DFT results

Compound & Space group & System & Method & Remark & Result \\
\hline
rhombohedral AgBr2Cu & R3m & ε_[0001] = +0.75%, uniaxial & PBE & - & hole effective mass mh* harmonically averaged over directions 0.516 m_0; elastic strain energy 0.155 meV per atom; uniaxial stress σ (positive in tension) 0.255 GPa \\
trigonal Cu2GaInO4 & P-3m1 & - & revPBE & doubtful & hole effective mass mh* harmonically averaged over directions 3.123 m_0 \\
Al5PSb4 & R3m & - & PBE & doubtful: the gap is so narrow that the bands may be inverted & hole effective mass mh* harmonically averaged over directions 0.177 m_0 \\
orthorhombic O6Pb2SnTi & Imm2 & - & mBJ & - & hole effective mass mh* harmonically averaged over directions 0.750 m_0 \\